Calculated properties

We ran optB88-vdW//rev-vdW-DF2 on MoO2(acac)2 adsorbed on Mo(321) precovered with 5.4 CH3 per nm² (1.67 nm² cell, acac: acetylacetonate) (remark: the same calculation in rev-vdW-DF2 missed its lab check on clean surfaces; the layer rearranges into a higher form than its reference, and a lower one may exist; an adsorbed state may be short-lived; the search may have missed a lower arrangement of the layer; it binds differently on the clean surface) and found that its adsorption energy difference from the bare surface (positive if weaker) is 2.14 eV. When atomic N adsorbed on Ru(0001) precovered with 3.1 Me-amd per nm² (1.59 nm² cell, Me-amd: N,N'-dimethylacetamidinate) is calculated with rev-vdW-DF2 (remark: this method missed its lab check on clean surfaces; the clean surface's cell may differ in width), the adsorption energy difference from the bare surface (positive if weaker) is 0.11 eV.